Calculated properties

β-gallium oxide, Zn_Ga-Ca_Ga associate, charge -1, spin 1/2, on the Ga site with 4 O at a mean 1.84 Å and the Ga site with 6 O at a mean 2.00 Å, about C1 symmetry, nucleus: Ga with 4 O at 1.83 to 1.87 Å, 3.38 Å from the atom with the most spin / DD-PBE0 on HSE06 geometries / ⁶⁹Ga quadrupolar coupling constant CQ -18.1 MHz / spin density integrated over the atom's Voronoi cell -0.002 electrons
wurtzite GaN (P63mc), As on N's site next to Fe on Ga's site, charge 0, spin 5/2, about C3v symmetry, nucleus: Ga with 3 N at 1.93 to 1.94 Å and 1 As at 2.27 Å, 3.8 Å from the atom with the most spin, mean of 3 alike / r²SCAN on HSE06 geometries / ⁶⁹Ga quadrupolar coupling constant CQ 4.98 MHz / spin density integrated over the atom's Voronoi cell 0.026 electrons
InGaZnO4 (P2/m), W on Ga's site, Ga and Zn ordered in rows, charge +1, spin 1, about Cs symmetry, nucleus: Ga with 5 O at 1.86 to 2.17 Å, 3.36 Å from the atom with the most spin, mean of 2 alike / DD-PBE0 on HSE06 geometries (remark: the sign means little, as η is near 1) / ⁶⁹Ga quadrupolar coupling constant CQ -14.1 MHz